First-principles data

- amorphous InGaZnO4 quenched at 3 K/ps, O atom (neighbours Ga at 1.86 Å (which has 4 O), Zn at 1.98 Å (5 O), Ga at 2.09 Å (6 O), In at 2.39 Å (3 O); 3.49 Å from the defect) at an O vacancy (charge 0; the missing O was bonded to 1 In, 1 Ga and 2 Zn; nearest metals In at 1.5 Å, Ga at 1.8 Å, Zn at 2.2 Å, Zn at 2.7 Å and Ga at 3.5 Å), 1 eV broadening, energies calibrated against the measured ZnO peak: LAK with a full core hole on r2SCAN geometries (remark: such values missed their lab check; a learned potential made the glass; includes a lasting rearrangement of the glass) rising-edge energy at 0.25 Mb in the O K-edge absorption spectrum 532.37 eV, center of mass of the O K-edge XAS spectrum between 528 and 548 eV 538.49 eV, O K-edge NEXAFS peak position (1st of 2) 534.4 eV, position of the 2nd of 2 oxygen K-edge absorption peaks 539.5 eV